LDA predicts that a (0001)-oriented CoPt2Al4 surface (#166) (film thickness 6.8 Å) has an E_surf of 1.59 J/m².

MS-PBEl gives a (101)-oriented CaY2O2 surface (#139) (film thickness 11.3 Å) a computed electronic band gap of 0.00 eV.

r2SCANh gives Se substituting for S (next to 1 S) in BaPd2S4 (#11) (1 out of 32) a computed widest band gap in the vicinity of the Fermi level of 1.709 eV and a computed energy of the lowest unoccupied state relative to the highest occupied state of 1.709 eV.

PBEsol gives a (001)-oriented CoAg2Cu2 surface (#139) (film thickness 9.0 Å) a magnetic moment of 0.33 μB per atom.

r2SCAN+D3(BJ)-ATM gives Ag substituting for Zn in zinc-blende ZnS (1 out of 27) (remark: doubtful) a net μ_spin per cell of 0.250 μ_B and a maximum spin magnetic moment on a single atom of 0.045 μ_B.

r2SCAN predicts that In substituting for Ga in hexagonal YGaO3 (#185) (1 out of 6) has a unit-cell edge length a of 6.084 Å, a lattice constant c of 11.75 Å, an average bond length at the dopant site (5 nearest neighbors) of 2.125 Å and a ΔV_atom/V_atom of 2.167 %.

r2SCAN gives a (001) film of MgRhZn (about 14 Å thick (on the ordered crystal's own axes), with In for the outermost Mg) (remark: doubtful) an E_vac − EF of 4.11 eV.

TPSS gives K2SBr5Cl (I4mm) a computed electronic band gap of 1.69 eV.